Within hybrid DFT (HSE06), tetragonal Al6As5Sb in P-4m2 is found to have a calculated band gap of 1.7 eV.